First-principles data

DFT-r2SCAN run on NbTi3 [No. 59] finished: bulk modulus B0 = 127 GPa
DFT-r2SCAN run on Ag2CoSc8 [No. 12] finished: bulk modulus B0 = 69 GPa
r2SCAN+rVV10 run on BaRhSb2 [No. 63] finished: bulk modulus B0 = 69 GPa
DFT-r2SCAN run on Au2InNd [No. 225] finished: bulk modulus B0 = 93 GPa
DFT-r2SCAN run on CaIn2Ir [No. 63] finished: bulk modulus B0 = 77 GPa
DFT-r2SCAN run on Ti2Ni2Ir2GaAl [P-4m2] finished: bulk modulus B0 = 214 GPa
DFT-r2SCAN run on Rh3Zr7 [No. 186] finished: bulk modulus B0 = 113 GPa
DFT-r2SCAN run on Al2Au3Mg3 [No. 193] finished: bulk modulus B0 = 93 GPa
DFT-r2SCAN run on pyrochlore cadmium niobate finished: bulk modulus B0 = 165 GPa
DFT-r2SCAN run on MgS [P63mc] finished: bulk modulus B0 = 60 GPa; vs experiment: MgS (Fm-3m): bulk modulus = 78.9 GPa
DFT-r2SCAN run on MnRh6Ta [No. 123] finished: bulk modulus B0 = 250 GPa
DFT-r2SCAN run on Ag2Ca2Y [No. 127] finished: bulk modulus B0 = 43 GPa